{"compound": "ScCuSi", "space_group": "P63/mmc", "system": "(0001)-plane biaxial strain: +0.8%", "method": "LDA", "density of states within about 0.2 eV of the Fermi energy [states/eV per atom]": 0.485, "energy relative to the unstrained structure [meV atom⁻¹]": 1.602, "mean in-plane normal stress in the tension-positive convention [GPa]": 2.212}
{"compound": "In2AlGaNSb3", "space_group": "Pmm2", "method": "PBEsol", "formation energy from the elements [eV atom⁻¹]": 0.1}